crystal & space group & case & theory & remark & result \\
\hline
tetragonal Ta₂MnPt₉ & P4/mmm & - & r2SCAN with spin–orbit coupling & - & orbital moment μ_L of Mn for spins parallel to the a axis 0.028 μ_B; Mn orbital moment for magnetization along the c axis 0.034 μ_B \\
monoclinic GaNbO₄ (gallium niobate) & C2/m & Ga(Nb) center & r2SCAN with HSE06 band edges & - & transition level ε(2+/+) measured from the VBM 0.87 eV; transition level ε(2+/+) measured down from the CBM 4.25 eV \\
rhombohedral Li₇IrO₆ & R3 & Ir-193 Moessbauer spectrometry & DFT (r2SCAN) & - & QS(Ir) 3.97 mm/s; principal EFG component V_zz at the Ir site 25.6 ×10²¹ V/m²; quadrupole asymmetry parameter for iridium 0.20 \\
SrCaSi & Pnma & Si vacancy & DD-RSH-CAM & further charges may be stable & transition level ε(2+/+) measured from the VBM 0.72 eV; transition level ε(2+/+) measured down from the CBM 0.09 eV \\